First-principles data

* Zn atom occupying an Zr site in amorphous Ni₅₀Zr₅₀, mean across local environments, one per site: RPBE on r2SCAN geometries (remark: the same calculation in r2SCAN missed its lab check; a learned potential made the glass; only 1 site gave a value; sites were chosen for an easy hop of the host's atom) Q − Q_self for the vacancy hop, with Zr as the self-diffusing atom (barrier difference less binding) 0.26 eV